Q: What does HSE give for a Li-for-Si substitution (Li_Si) in 3C-SiC?
A: The emission bandwidth at room temperature for hole capture by a center of charge -1 is 0.40 eV.

Q: What does DD-RSH-CAM give for Cr on Ga's site in α-Ga2O3 (space group R-3c) (remark: this method missed its lab check on levels)?
A: The emission FWHM at room temperature for electron capture in charge state +1 is 0.78 eV.

Task: estimate the HSE result for a Cl-for-O substitution (Cl_O) in tetragonal BaTiO3 (1b site, CN = 2 (Ti), d_avg = 2.05 Å) (remark: the perfect host is probably unstable at 0 K; this method missed its lab check on levels).
Answer: emission bandwidth at room temperature for hole capture by a center of charge 0 0.61 eV

Task: estimate the DD-RSH-CAM result for an Ir-for-Ta substitution (Ir_Ta) in B-Ta2O5.
Answer: emission FWHM at room temperature for electron capture in charge state 0 0.74 eV

Q: What does DD-RSH-CAM give for a Be-for-Si substitution (Be_Si) in α-quartz SiO2 (space group P3_221)?
A: The emission FWHM at room temperature for electron capture in charge state -1 is 1.02 eV.

Q: What does HSE give for interstitial Mo in wurtzite BeO (space group P63mc) (remark: a lower state may be missing; this method missed its lab check on levels)?
A: The emission FWHM at room temperature for electron capture in charge state +2 is 0.85 eV.

Q: What does DD-RSH-CAM give for a Ce-for-Zn substitution (Ce_Zn) in ZnInGaO4 (space group R3m) (remark: not checked against measurements)?
A: The emission bandwidth at room temperature for hole capture by a center of charge +1 is 0.77 eV.

Q: What does DD-RSH-CAM give for a substitutional Ce dopant (Ce_C) in C (space group Fd-3m) (remark: not converged with the cell's size; not checked against measurements)?
A: The emission FWHM at room temperature for electron capture in charge state +1 is 0.45 eV.